monoclinic HfO₂, interstitial carbon (Cᵢ), charge +3, spin 1/2, about C1 symmetry, nucleus: O with 4 Hf at 2.10 to 2.29 Å, 2.44 Å from the atom with the most spin by DD-PBE0 on HSE06 geometries (remark: this charge is never the stable one) -> ¹⁷O hyperfine coupling (Axx + Ayy + Azz)/3 -22.2 MHz, ¹⁷O dipolar hyperfine coupling T (A∥ = a_iso + 2T) -6.73 MHz, nuclear quadrupole coupling constant of ¹⁷O -1.26 MHz, Voronoi atomic spin population ρ 0.045 electrons
α-quartz SiO2 (space group P3221), interstitial Au, charge +2, spin 1/2, about C2 symmetry, nucleus: O with 2 Si at 1.70 Å and 1 Au at 2.04 Å, 2.04 Å from the atom with the most spin, mean of 2 alike by r2SCAN on HSE06 geometries (remark: in a test radical the isotropic part was over 25% off the all-electron value) -> ¹⁷O hyperfine coupling (Axx + Ayy + Azz)/3 -28.8 MHz, ¹⁷O dipolar hyperfine coupling T (A∥ = a_iso + 2T) -12.9 MHz
theta-Al₂O₃, vacant oxygen site (Va_{O}), charge -1, spin 1/2, on the O site with 3 Al at a mean 1.79 Å, about Cs symmetry, nucleus: O with 4 Al at 1.79 to 2.07 Å, 2.07 Å from the atom with the most spin, mean of 2 alike by DD-PBE0 on HSE06 geometries -> ¹⁷O hyperfine coupling (Axx + Ayy + Azz)/3 -43.6 MHz, ¹⁷O dipolar hyperfine coupling T (A∥ = a_iso + 2T) -3.50 MHz, nuclear quadrupole coupling constant of ¹⁷O -1.17 MHz, Voronoi atomic spin population ρ 0.032 electrons